Simulation summary

Q: What does r2SCAN meta-GGA give for the (112̄0) AuCuSn₂ surface in R3̄ (11.0 Å film)?
A: The surface energy is 0.74 J/m².